Task: estimate the DFT (r2SCAN) result for amorphous Zr60B25N15 (remark: a learned potential made the glass; the density missed its lab check).
Answer: mean coordination by solid-angle shells 10.673 and mean bond length by solid-angle shells 2.817 Å

Q: What does DFT (r2SCAN) give for amorphous Zr<sub>60</sub>B<sub>40</sub> (remark: a learned potential made the glass; the density missed its lab check)?
A: The mean coordination by solid-angle shells is 11.090 and the mean bond length by solid-angle shells is 2.813 Å.

Task: estimate the DFT (r2SCAN) result for Ti<sub>50</sub>Zr<sub>31</sub>B<sub>19</sub> glass (remark: a learned potential made the glass; the density missed its lab check).
Answer: mean coordination by solid-angle shells 11.710 and mean bond length by solid-angle shells 2.86 Å

Q: What does DFT (r2SCAN) give for Co<sub>56</sub>B<sub>28</sub>Hf<sub>10</sub>Ni<sub>6</sub> glass (remark: a learned potential made the glass; the density missed its lab check)?
A: The mean coordination by solid-angle shells is 11.820 and the mean bond length by solid-angle shells is 2.421 Å.

Task: estimate the DFT (r2SCAN) result for Ni<sub>85</sub>Ta<sub>9</sub>P<sub>6</sub> glass (remark: a learned potential made the glass; the density missed its lab check).
Answer: mean coordination by solid-angle shells 12.150 and mean bond length by solid-angle shells 2.508 Å

Q: What does DFT (r2SCAN) give for Co<sub>61</sub>B<sub>25</sub>Hf<sub>9</sub>Fe<sub>5</sub> glass (remark: a learned potential made the glass; the density missed its lab check)?
A: The mean coordination by solid-angle shells is 11.845 and the mean bond length by solid-angle shells is 2.439 Å.